Within r²SCAN, MoSi (Pm$\bar{3}$m, no. 221) is found to have an electronic density of states near the Fermi level (within about 0.2 eV) of 1.136 states/eV per atom and a mean Fermi velocity ⟨v$_F$⟩ of 4.497 10⁵ m/s.
Within HSE06, RuIr$_3$ (I4/mmm, no. 139) is found to have an electronic density of states near the Fermi level (within about 0.2 eV) of 0.709 states/eV per atom and a mean Fermi velocity ⟨v$_F$⟩ of 7.530 10⁵ m/s.
Within r²SCAN, Ca$_2$NiPtGa (Imm2, no. 44) (at 4.5 GPa) is found to have an electronic density of states near the Fermi level (within about 0.2 eV) of 0.465 states/eV per atom.
Within HSE06, YPtAu2 (I4/mmm) is found to have an electronic density of states near the Fermi level (within about 0.2 eV) of 0.297 states/eV per atom and a mean Fermi velocity ⟨v$_F$⟩ of 7.435 10⁵ m/s.
Ge$_5$C$_3$ (Cm, no. 8) was studied in LDA, where its electronic density of states near the Fermi level (within about 0.2 eV) equals 0.110 states/eV per atom.
Within r²SCAN, ZrMoRu (I4mm, no. 107) is found to have an electronic density of states near the Fermi level (within about 0.2 eV) of 0.855 states/eV per atom, a mean Fermi velocity ⟨v$_F$⟩ of 3.489 10⁵ m/s, a direction-averaged ω$_p$ of 4.559 eV, a ħω_p,ab of 4.960 eV, a free-carrier plasma energy in the c direction of 3.624 eV and a direction-averaged ρλ of 11.89 10⁻¹⁶ Ω m².
Within HSE06, IrNi (Pmmn, no. 59) is found to have an electronic density of states near the Fermi level (within about 0.2 eV) of 0.683 states/eV per atom, a mean Fermi velocity ⟨v$_F$⟩ of 4.409 10⁵ m/s, a Hill shear modulus of 136.6 GPa, a VRH Young's modulus of 354.3 GPa, a ν$_H$ of 0.297 and a longitudinal wave velocity of the polycrystalline aggregate of 5.303 km/s.
Within LDA, NbCdGa$_2$ (P4/mmm, no. 123) is found to have an electronic density of states near the Fermi level (within about 0.2 eV) of 0.646 states/eV per atom and a mean Fermi velocity ⟨v$_F$⟩ of 4.243 10⁵ m/s.
Within HSE12s, A15 Ta3Au (Pm-3n) (-0.5% uniaxial strain along [001]) is found to have an electronic density of states near the Fermi level (within about 0.2 eV) of 1.133 states/eV per atom, an energy difference ΔE with respect to the unstrained lattice of 0.511 meV/atom and an axial stress under uniaxial loading (tensile positive) of -1.896 GPa.
MoRh (P21/m) was studied in HSE06, where its electronic density of states near the Fermi level (within about 0.2 eV) equals 0.621 states/eV per atom and its mean Fermi velocity ⟨v$_F$⟩ equals 6.197 10⁵ m/s.
Cu$_3$Sn (P6$_3$/mmc, no. 194) ((11$\bar{2}$0) plane strained biaxially by +1.5%) was studied in r²SCAN+rVV10 (remark: doubtful), where its electronic density of states near the Fermi level (within about 0.2 eV) equals 0.277 states/eV per atom.
Al$_3$Sc$_2$Au$_2$Zn (P$\bar{4}$m2, no. 115) was studied in r²SCAN, where its electronic density of states near the Fermi level (within about 0.2 eV) equals 0.352 states/eV per atom.